Calculated properties

formula, system, theory, C_Q(⁶⁹Ga) [MHz], net spin within the atom's Voronoi cell [electrons]
gallium(III) nitride, "Ru substitutional on Ga (Ru_Ga), charge 0, spin 1/2, about Cs symmetry, nucleus: Ga with 4 N at 1.93 to 1.96 Å, 6.39 Å from the atom with the most spin, mean of 2 alike", DD-PBE0 on HSE06 geometries, 3.75, 0.002